Task: estimate the PET-OMat-S (machine-learned potential) result for Ge2BiIn3S8 (C222) (remark: without LO-TO splitting).
Answer: maximum zone-center phonon frequency (no LO-TO splitting) 290 cm-1

Q: What does PET-MAD-S 1.6 (machine-learned potential) give for Ag2 Si2 Sr1 (I4/mmm) (+2% biaxial strain in the (001) plane) (remark: without LO-TO splitting)?
A: The maximum zone-center phonon frequency (no LO-TO splitting) is 406 cm-1.

Task: estimate the PBEsol result for CuAu-ordered GaAs₀.₅Sb₀.₅ (remark: without LO-TO splitting).
Answer: maximum zone-center phonon frequency (no LO-TO splitting) 236 cm-1

Q: What does PET-OMat-S (machine-learned potential) give for AgCuAl (P3m1) (at 3 GPa) (remark: without LO-TO splitting)?
A: The maximum zone-center phonon frequency (no LO-TO splitting) is 322 cm-1.

Task: estimate the PBE result for ordered Zn₀.₅Hg₀.₅S (P-4m2) (+1.5% uniaxial strain along [100], other dimensions held) (remark: without LO-TO splitting).
Answer: maximum zone-center phonon frequency (no LO-TO splitting) 282 cm-1

Q: What does PBEsol give for Ag1 Co2 Ta1 (P4/mmm) (remark: without LO-TO splitting)?
A: The maximum zone-center phonon frequency (no LO-TO splitting) is 264 cm-1.

Task: estimate the PBEsol result for C (Fd-3m) (remark: without LO-TO splitting).
Answer: maximum zone-center phonon frequency (no LO-TO splitting) 1306 cm-1
When it is measured, the highest zone-centre phonon is 1332 cm⁻¹ (diamond, single crystal, T2g, Raman).

Q: What does Stillinger-Weber (force field) give for a 2D slab of Mo1 Se1 Te1 (+1.5% uniaxial strain in its plane, at right angles to a shortest lattice vector) (remark: without LO-TO splitting)?
A: The maximum zone-center phonon frequency (no LO-TO splitting) is 379 cm-1.

Task: estimate the PBE result for Sc4Se3S (Pm-3m) (remark: without LO-TO splitting).
Answer: maximum zone-center phonon frequency (no LO-TO splitting) 247 cm-1

Task: estimate the MACE-MPA-0 (machine-learned potential) result for Sn4 Te5 Zn1 (I4/mmm) (remark: without LO-TO splitting).
Answer: maximum zone-center phonon frequency (no LO-TO splitting) 125 cm-1

Q: What does PBEsol give for InAlPAs (Pmm2) (on the lattice of InGaPAs) (remark: without LO-TO splitting)?
A: The maximum zone-center phonon frequency (no LO-TO splitting) is 401 cm-1.

Q: What does PET-MAD-S 1.6+D3(BJ) (machine-learned potential) give for cubic CsPbI₃ (at 3 GPa) (remark: without LO-TO splitting)?
A: The maximum zone-center phonon frequency (no LO-TO splitting) is 134 cm-1.